DFT results

At the r2SCAN level, HgTiO3 (R-3c) shows an average volume per atom of 11.4 Å3/atom.

At the r2SCAN level, Y4GaSe3 (Cmmm, No. 65) shows an average volume per atom of 24.6 Å3/atom.

At the r2SCAN level, BiCm3Ru4O14 (C2) shows an average volume per atom of 12.6 Å3/atom.

According to r2SCAN, ScMgNiPt (F-43m, No. 216) has an average volume per atom of 15.7 Å3/atom.